Computed values

PBEsol on HSE06 geometries run on diamond cubic Si (space group Fd-3m), Zn on Si's site next to Zn on Si's site, charge +1, spin 1/2, about C2h symmetry, nucleus: Si with 4 Si at 2.33 to 2.36 Å, 3.81 Å from the atom with the most spin, mean of 4 alike (remark: probably depends on the cell's size; sensitive to the k-mesh) finished: ∫(ρ↑ − ρ↓) dV over the atom's Voronoi cell = 0.011 electrons